Formula  Space group  System  Method  Remark  Result
h-BN monolayer, free-standing, with a 21.8° tilt grain boundary of 5- and 7-membered rings with like-atom B-B bonds, and one Pt atom  -  -  HSE06+rVV10 on r2SCAN+rVV10 geometries  the same calculation in r2SCAN+rVV10 missed its lab check  E<sub>sheet</sub> + E<sub>free</sub> atom − E<sub>sheet</sub>+atom at the most stable site 3.26 eV; energy of the transition state for crossing the sheet, with the free atom as zero 0.07 eV; energy at the most stable site relative to an adatom on the pristine sheet -1.71 eV; energy of the penetration transition state referenced to the adatom on the pristine sheet 1.62 eV
one W atom on free-standing monolayer h-BN with a six-atom hole (one ring)  -  -  r2SCAN+rVV10  this method missed its lab check  E<sub>sheet</sub> + E<sub>free</sub> atom − E<sub>sheet</sub>+atom at the most stable site 6.77 eV; most favourable site energy per W atom relative to bulk W 1.59 eV; energy at the most stable site relative to an adatom on the pristine sheet -6.43 eV
lone Ti atom on a substrate-free pristine 1T-PtS<sub>2</sub> single layer  -  -  rev-vdW-DF2 on r2SCAN+rVV10 geometries  the same calculation in r2SCAN+rVV10 missed its lab check  E<sub>sheet</sub> + E<sub>free</sub> atom − E<sub>sheet</sub>+atom at the most stable site 6.50 eV
single Co atom on free-standing graphene with an N-doped divacancy (4 rim C atoms replaced by N)  -  -  RPBE on r2SCAN+rVV10 geometries  the same calculation in r2SCAN+rVV10 missed its lab check  E<sub>sheet</sub> + E<sub>free</sub> atom − E<sub>sheet</sub>+atom at the most stable site 6.65 eV; energy at the most stable site relative to an adatom on the pristine sheet -6.51 eV
Cu  Fm-3m  C_i–P_Cu defect pair, separated by 3.37 Å, 3 host atoms adjacent to both, 6 Cu around C, 108-site supercell  r2SCAN meta-GGA  not checked against measurements  binding energy (positive for attraction) -0.092 eV
Bi adatom on a free-standing 1H-WSe<sub>2</sub> monolayer with two neighbouring V_Se2 column vacancies, top and bottom Se missing in each  -  -  rev-vdW-DF2 on r2SCAN+rVV10 geometries  the same calculation in r2SCAN+rVV10 missed its lab check  E<sub>sheet</sub> + E<sub>free</sub> atom − E<sub>sheet</sub>+atom at the most stable site 2.93 eV; energy of the transition state for crossing the sheet, with the free atom as zero -0.50 eV; energy at the most stable site relative to an adatom on the pristine sheet -2.60 eV; energy of the penetration transition state referenced to the adatom on the pristine sheet -0.17 eV
single Ca atom on free-standing pristine h-BN monolayer  -  -  RPBE on r2SCAN+rVV10 geometries  the same calculation in r2SCAN+rVV10 missed its lab check  E<sub>sheet</sub> + E<sub>free</sub> atom − E<sub>sheet</sub>+atom at the most stable site -0.10 eV; energy of the transition state for crossing the sheet, with the free atom as zero 7.68 eV
Mo  Im-3m  Al_Mo–Al_Mo defect pair, 108-site supercell, 2.76 Å apart, on lattice sites 2.73 Å apart, sharing no host neighbours  r2SCAN meta-GGA  this method missed its lab check on indium's pairs in Cu and Ag  binding energy (positive for attraction) -0.330 eV
one Al atom on suspended single-layer 1H-WS<sub>2</sub> with a pair of neighbouring V_S in the upper face  -  -  rev-vdW-DF2 on r2SCAN+rVV10 geometries  the same calculation in r2SCAN+rVV10 missed its lab check  E<sub>sheet</sub> + E<sub>free</sub> atom − E<sub>sheet</sub>+atom at the most stable site 2.25 eV; energy of the transition state for crossing the sheet, with the free atom as zero 0.97 eV; energy at the most stable site relative to an adatom on the pristine sheet -1.21 eV; energy of the penetration transition state referenced to the adatom on the pristine sheet 2.01 eV
one Ti atom on free-standing pristine monolayer 1H-MoS<sub>2</sub>, at 6% biaxial tension  -  -  RPBE on r2SCAN+rVV10 geometries  the same calculation in r2SCAN+rVV10 missed its lab check  E<sub>sheet</sub> + E<sub>free</sub> atom − E<sub>sheet</sub>+atom at the most stable site 3.67 eV
Li adatom on a free-standing 1H-TaS<sub>2</sub> monolayer containing a single top-layer S vacancy  -  -  rev-vdW-DF2  the same calculation in r2SCAN+rVV10 missed its lab check  E<sub>sheet</sub> + E<sub>free</sub> atom − E<sub>sheet</sub>+atom at the most stable site 3.30 eV; energy of the transition state for crossing the sheet, with the free atom as zero 0.43 eV; most favourable site energy per Li atom relative to bulk Li -1.74 eV; transition-state energy of through-layer migration, bulk lithium as reference 1.99 eV; energy at the most stable site relative to an adatom on the pristine sheet 0.28 eV; energy of the penetration transition state referenced to the adatom on the pristine sheet 4.02 eV
lone Rh atom on a substrate-free pristine 1T-HfS<sub>2</sub> single layer  -  -  RPBE on r2SCAN+rVV10 geometries  the same calculation in r2SCAN+rVV10 missed its lab check  E<sub>sheet</sub> + E<sub>free</sub> atom − E<sub>sheet</sub>+atom at the most stable site 3.62 eV; energy of the transition state for crossing the sheet, with the free atom as zero -1.21 eV
O/h-BN (one atom on a free-standing monolayer with a single B vacancy)  -  -  rev-vdW-DF2 on r2SCAN+rVV10 geometries  barely checked against measurements  E<sub>bind</sub> at the global-minimum site (free-atom reference, bound states positive) 5.70 eV; energy relative to ½ O2 (at its deepest site) -2.63 eV; energy relative to an adatom on the pristine sheet (at its deepest site) -3.76 eV
Ir  Fm-3m  Ti_Ir–Ti_Ir defect pair, supercell with 108 lattice sites  r2SCAN meta-GGA  this method missed its lab check on indium's pairs in Cu and Ag; the interaction reaches far, so further shells and periodic images may matter  binding energy of the lowest-energy configuration found (positive = attractive) -0.069 eV
single Zr atom on suspended single-layer 1T-PtSe<sub>2</sub> with one V_Se in the top face  -  -  HSE06+rVV10 on r2SCAN+rVV10 geometries  the same calculation in r2SCAN+rVV10 missed its lab check; a lower state that displaces an atom of the sheet isn't counted  E<sub>sheet</sub> + E<sub>free</sub> atom − E<sub>sheet</sub>+atom at the most stable site 7.90 eV; energy at the most stable site relative to an adatom on the pristine sheet -4.31 eV
one Cu adatom on free-standing monolayer 1H-MoS<sub>2</sub> with one Mo replaced by Nb  -  -  RPBE on r2SCAN+rVV10 geometries  the same calculation in r2SCAN+rVV10 missed its lab check  E<sub>sheet</sub> + E<sub>free</sub> atom − E<sub>sheet</sub>+atom at the most stable site 2.47 eV; energy of the transition state for crossing the sheet, with the free atom as zero 2.62 eV; energy at the most stable site relative to an adatom on the pristine sheet -1.69 eV; energy of the penetration transition state referenced to the adatom on the pristine sheet 3.39 eV
lone Mo adatom on a suspended 1H-MoS<sub>2</sub> sheet, one layer thick, with a 21.8° tilt boundary of pentagons and heptagons with S-S bonds  -  -  r2SCAN+rVV10  this method missed its lab check  E<sub>sheet</sub> + E<sub>free</sub> atom − E<sub>sheet</sub>+atom at the most stable site 7.17 eV; most favourable site energy per Mo atom relative to bulk Mo -1.17 eV; energy at the most stable site relative to an adatom on the pristine sheet -5.99 eV
Na adatom on a free-standing 1H-WSe<sub>2</sub> monolayer with two neighbouring V_Se2 column vacancies, top and bottom Se missing in each  -  -  r2SCAN+rVV10  this method missed its lab check  E<sub>sheet</sub> + E<sub>free</sub> atom − E<sub>sheet</sub>+atom at the most stable site 2.33 eV; energy of the transition state for crossing the sheet, with the free atom as zero -1.03 eV; most favourable site energy per Na atom relative to bulk Na -1.20 eV; transition-state energy of through-layer migration, bulk sodium as reference 0.11 eV; energy at the most stable site relative to an adatom on the pristine sheet -1.53 eV; energy of the penetration transition state referenced to the adatom on the pristine sheet -0.23 eV
lone Pd adatom on a suspended 1H-MoS<sub>2</sub> sheet, one layer thick, with a 21.8° tilt boundary of pentagons and heptagons with S-S bonds  -  -  RPBE on r2SCAN+rVV10 geometries  the same calculation in r2SCAN+rVV10 missed its lab check  E<sub>sheet</sub> + E<sub>free</sub> atom − E<sub>sheet</sub>+atom at the most stable site 2.54 eV; energy of the transition state for crossing the sheet, with the free atom as zero -1.51 eV; energy at the most stable site relative to an adatom on the pristine sheet -1.01 eV; energy of the penetration transition state referenced to the adatom on the pristine sheet 0.02 eV
one Y atom on free-standing graphene with a 555-777 divacancy  -  -  HSE06+rVV10 on r2SCAN+rVV10 geometries  the same calculation in r2SCAN+rVV10 missed its lab check; an electronic state is unsure  E<sub>sheet</sub> + E<sub>free</sub> atom − E<sub>sheet</sub>+atom at the most stable site 4.41 eV; energy of the transition state for crossing the sheet, with the free atom as zero 2.17 eV; energy at the most stable site relative to an adatom on the pristine sheet -2.71 eV; energy of the penetration transition state referenced to the adatom on the pristine sheet 3.86 eV
one titanium atom on an unsupported 1H-MoTe<sub>2</sub> monolayer with a pair of tellurium vacancies stacked directly above one another in the two faces  -  -  HSE06+rVV10 on r2SCAN+rVV10 geometries  the same calculation in r2SCAN+rVV10 missed its lab check  E<sub>sheet</sub> + E<sub>free</sub> atom − E<sub>sheet</sub>+atom at the most stable site 4.71 eV; energy of the transition state for crossing the sheet, with the free atom as zero -3.77 eV; energy at the most stable site relative to an adatom on the pristine sheet -2.88 eV; energy of the penetration transition state referenced to the adatom on the pristine sheet -1.94 eV
one Ru atom on free-standing pristine monolayer 1H-TaS2  -  -  rev-vdW-DF2  the same calculation in r2SCAN+rVV10 missed its lab check  E<sub>sheet</sub> + E<sub>free</sub> atom − E<sub>sheet</sub>+atom at the most stable site 6.06 eV; energy of the transition state for crossing the sheet, with the free atom as zero -3.18 eV; most favourable site energy per Ru atom relative to bulk Ru 1.11 eV; transition-state energy of through-layer migration, bulk ruthenium as reference 3.98 eV
one Sn atom on free-standing graphene with a six-atom hole (one ring)  -  -  r2SCAN+rVV10  this method missed its lab check  E<sub>sheet</sub> + E<sub>free</sub> atom − E<sub>sheet</sub>+atom at the most stable site 5.97 eV; most favourable site energy per Sn atom relative to bulk Sn -2.58 eV; energy at the most stable site relative to an adatom on the pristine sheet -5.50 eV
one Pt atom on free-standing monolayer 1H-MoTe2 with one Mo vacancy  -  -  HSE06+rVV10 on r2SCAN+rVV10 geometries  the same calculation in r2SCAN+rVV10 missed its lab check  E<sub>sheet</sub> + E<sub>free</sub> atom − E<sub>sheet</sub>+atom at the most stable site 8.22 eV; energy at the most stable site relative to an adatom on the pristine sheet -4.72 eV
one Au atom on free-standing graphene with a single C vacancy, at 4% biaxial tension  -  -  rev-vdW-DF2 on r2SCAN+rVV10 geometries  the same calculation in r2SCAN+rVV10 missed its lab check  E<sub>sheet</sub> + E<sub>free</sub> atom − E<sub>sheet</sub>+atom at the most stable site 3.60 eV; energy of the transition state for crossing the sheet, with the free atom as zero -2.25 eV; energy at the most stable site relative to an adatom on the pristine sheet -3.15 eV; energy of the penetration transition state referenced to the adatom on the pristine sheet -1.80 eV
single Pt atom on Se-deficient freestanding monolayer 1T-HfSe<sub>2</sub>, with a closest pair of Se atoms removed from the top and bottom surfaces  -  -  r2SCAN+rVV10  this method missed its lab check; the empty opening is metastable  E<sub>sheet</sub> + E<sub>free</sub> atom − E<sub>sheet</sub>+atom at the most stable site 7.80 eV; most favourable site energy per Pt atom relative to bulk Pt -1.69 eV; energy at the most stable site relative to an adatom on the pristine sheet -3.22 eV
Nb adatom on a free-standing 1H-WS<sub>2</sub> monolayer with two neighbouring V_S2 column vacancies, top and bottom S missing in each  -  -  HSE06+rVV10 on r2SCAN+rVV10 geometries  the same calculation in r2SCAN+rVV10 missed its lab check  E<sub>sheet</sub> + E<sub>free</sub> atom − E<sub>sheet</sub>+atom at the most stable site 6.11 eV; energy of the transition state for crossing the sheet, with the free atom as zero -3.40 eV; energy at the most stable site relative to an adatom on the pristine sheet -4.01 eV; energy of the penetration transition state referenced to the adatom on the pristine sheet -1.30 eV
Pb single atom on pristine 1H-phase MoTe<sub>2</sub> monolayer, free-standing  -  -  RPBE on r2SCAN+rVV10 geometries  the same calculation in r2SCAN+rVV10 missed its lab check  E<sub>sheet</sub> + E<sub>free</sub> atom − E<sub>sheet</sub>+atom at the most stable site 0.66 eV; energy of the transition state for crossing the sheet, with the free atom as zero 3.39 eV
one Co atom on free-standing monolayer 1H-MoSe2 with one Mo vacancy  -  -  RPBE on r2SCAN+rVV10 geometries  the same calculation in r2SCAN+rVV10 missed its lab check  E<sub>sheet</sub> + E<sub>free</sub> atom − E<sub>sheet</sub>+atom at the most stable site 6.90 eV; energy at the most stable site relative to an adatom on the pristine sheet -5.32 eV
Zn single atom on pristine 1H-phase MoSe<sub>2</sub> monolayer, free-standing  -  -  rev-vdW-DF2 on r2SCAN+rVV10 geometries  the same calculation in r2SCAN+rVV10 missed its lab check  E<sub>sheet</sub> + E<sub>free</sub> atom − E<sub>sheet</sub>+atom at the most stable site 0.15 eV; energy of the transition state for crossing the sheet, with the free atom as zero 3.63 eV
single Cu atom on suspended single-layer 1T-ZrS<sub>2</sub> with one V_S in the top face  -  -  RPBE on r2SCAN+rVV10 geometries  the same calculation in r2SCAN+rVV10 missed its lab check  E<sub>sheet</sub> + E<sub>free</sub> atom − E<sub>sheet</sub>+atom at the most stable site 2.35 eV; energy of the transition state for crossing the sheet, with the free atom as zero -0.80 eV; energy at the most stable site relative to an adatom on the pristine sheet -0.02 eV; energy of the penetration transition state referenced to the adatom on the pristine sheet 1.53 eV
single V atom on free-standing graphene with a six-atom vacancy (one ring removed) whose 6 edge atoms are substituted by N  -  -  rev-vdW-DF2 on r2SCAN+rVV10 geometries  the same calculation in r2SCAN+rVV10 missed its lab check  E<sub>sheet</sub> + E<sub>free</sub> atom − E<sub>sheet</sub>+atom at the most stable site 6.04 eV; energy at the most stable site relative to an adatom on the pristine sheet -4.77 eV